Calculated properties

With vdW-DF2, we obtain for UO2Br (Cmcm) (uniaxially strained by +1.6% along [100]) a magnetization M of 0.25 μB/atom. With DFT (PBEsol), we obtain for In9CeCa2 (I4/mmm) a magnetization M of 0.06 μB/atom. With r2SCAN+rVV10, we obtain for V2FeIr3 (Cmmm) (remark: doubtful) a magnetization M of 0.13 μB/atom. Calculations on InPt2Cr (P4/mmm) ((001) plane strained biaxially by +1.2%) with SCAN yield a magnetization M of 0.00 μB/atom. With N12, we obtain for HgEu (Pm-3m) a magnetization M of 3.51 μB/atom. With HISS, we obtain for VTiW2O8 (Cmmm) (remark: not the ground state) a magnetization M of 0.25 μB/atom. With rev-vdW-DF2, we obtain for CrSCl (Pmmn) (under biaxial strain of +1% in the (001) plane, other dimensions fixed) a magnetization M of 1.00 μB/atom. With DFT (r2SCAN), we obtain for CoBa2PO6 (Fm-3m) (FM spin arrangement) a magnetization M of 0.40 μB/atom.